When RhAu₃Cu₄ in C2/m, No. 12 is calculated with DFT-HSE06 (remark: doubtful: it includes the strain energy of another functional's geometry), the ΔH_f is -0.05 eV per atom.
We ran MS-PBEl on ordered CaAl₁.₅Ga₂.₅ in C222, No. 21 (remark: doubtful: it includes the strain energy of another functional's geometry) and found that its ΔH_f is -0.35 eV per atom.
When Ir₂Rh₂Zn₂AlIn in P4̄2m, No. 111 is calculated with DFT (LDA) (remark: doubtful: it includes the strain energy of another functional's geometry), the ΔH_f is -0.46 eV per atom.
We ran DFT-PBEsol on Rh₄Bi₃PS₄ in R3, No. 146 and found that its ΔH_f is -0.49 eV per atom.
We ran DFT-r2SCAN on Ti₂Ir₂SiGe in P6̄m2, No. 187 and found that its ΔH_f is -0.83 eV per atom.
When Mo₆Ag in Fmmm, No. 69 is calculated with DFT-PBEsol, the ΔH_f is 0.13 eV per atom.
When CuGaAl in P4/nmm, No. 129 is calculated with AM05 (remark: doubtful: it includes the strain energy of another functional's geometry), the ΔH_f is -0.08 eV per atom.
When an isolated sheet of PtPdTe₃Se in P3m1, No. 156 (1 ML) is calculated with r2SCAN+D3(BJ), the ΔH_f is -0.26 eV per atom.